Computed values

Compound	Space group	Case	Theory	Remark	Result
trigonal Li$_{2}$ZrF$_{6}$	-	-1% isotropic strain within the (0001) plane	LDA	doubtful	conduction-band effective mass 4.28 m_0
Lu$_{5}$Ni$_{2}$Bi	#140	-	PBE	-	ΔH$_{f}$ -0.48 eV/atom
LiCuS	#194	+1% isotropic strain within the (0001) plane	PET-OMat-S+D3(BJ) (machine-learned potential)	-	energy relative to the unstrained structure 2.072 meV atom⁻¹; average in-plane stress (σ$_{xx}$ + σ$_{yy}$)/2 (tensile > 0) 2.389 GPa
LiIn3O2	R-3m	-	SevenNet-l3i5 (machine-learned potential)	doubtful: it relaxed to a cell whose proportions differ from the given one's by over 8%	V/N 21.0 Å3/atom
InS	#186	-	r²SCAN	doubtful	electronic density of states at the Fermi level N(E$_{F}$) 0.335 states/eV per atom
SiGeO$_{4}$	#109	-	MACE-MPA-0 (machine-learned potential)	-	V/N 8.9 Å3/atom
Hf$_{3}$ZrN$_{4}$	#65	-0.75% isotropic strain within the (001) plane	PBEsol	-	V/N 11.3 Å3/atom
TiAlB$_{4}$	#47	-	PBE	-	V/N 8.5 Å3/atom